Computed values

SRO (I4/mcm)
functional: r²SCAN
N(E$_F$): 0.23 per eV per atom

Pt$_5$P$_2$ (C2/c)
functional: r²SCAN
G-modulus: 64.9 GPa
Young's modulus: 177 GPa
Poisson ratio: 0.36
mass density: 15.9 g cm⁻³
bulk modulus (K): 214 GPa
elastic anisotropy index Aᵁ: 0.20

Cs2SnAs2S6 (P-3m1)
functional: r2SCAN+rVV10
calculated smallest same-k valence-to-conduction gap with SOC: 0.61 eV

Hf$_6$Ni$_7$Al$_{16}$ (Fm$\bar{3}$m)
functional: r²SCAN
formation energy: -0.65 eV/atom